{"formula": "rhombohedral lanthanum aluminate", "xc": "r2SCAN", "remark": "without LO-TO splitting", "top zone-centre optical mode [cm⁻¹]": 771}